First-principles data

With ωB97X-D3(BJ), we obtain for the gas-phase oxidative addition Pt(CH3)2(cod) + SiH2Cl2 → Pt(SiH2Cl)(CH3)2(cod)Cl (cod: 1,5-cyclooctadiene) a product Si-Cl distance for the bond that was broken of 3.08 Å, a Mayer bond order (MBO) of the cleaved Si–Cl bond in the product of 0.07, a r_Pt–Si (new bond, product geometry) of 2.27 Å, a Mayer's bond order for the new platinum-silicon bond in the reaction product of 0.88, a r_Pt–Cl (new bond, product geometry) of 2.42 Å and a Mayer's bond order for the new platinum-chlorine bond in the reaction product of 0.72. With ωB97X-D3(BJ), we obtain for the activated complex of the gas-phase ligand exchange IrCl₃ + SiH₃N(CH₃)₂ → Ir(N(CH₃)₂)Cl₂ + SiH₃Cl (via the spin-triplet route) a r(Si–Cl) for the bond being formed of 2.15 Å and a Mayer's bond order for the nascent silicon-chlorine bond of 0.88. Calculations on the pre-reactive complex for gas-phase ligand exchange between RhCl₃ and SiH₂I₂ to form RhCl₂I and SiH₂ClI (singlet state) with ωB97X-D3(BJ) yield a silicon–chlorine distance for the bond that the reaction forms of 3.47 Å and a Mayer bond order of the new Si–Cl bond made by the reaction of 0.04. With ωB97X-D3(BJ), we obtain for the transition state of the gas-phase ligand exchange Co(tmeda)Cl2 + SiH2I2 → Co(tmeda)ClI + SiH2ClI (quartet path; tmeda: tetramethylethylenediamine) a r(Si–Cl) for the bond being formed of 2.24 Å and a Mayer's bond order for the nascent silicon-chlorine bond of 0.79. Calculations on the transition state for gas-phase ligand exchange between TaHCl₄ and SiH₄ to give TaH₂Cl₃ and SiH₃Cl (reaction path with 2S+1 = 1) with ωB97X-D3(BJ) yield a r(Si–Cl) for the bond being formed of 2.31 Å and a Mayer's bond order for the nascent silicon-chlorine bond of 0.65.